orthorhombic PdSn₄ (space group Ccce, #68), (001)-oriented surface, 6.4-Å-thick slab by r2SCAN → WF 4.24 eV